Computed values

With DFT-r2SCAN, we obtain for BaNiZn (P63/mmc) a volume of 24.6 Å³/atom.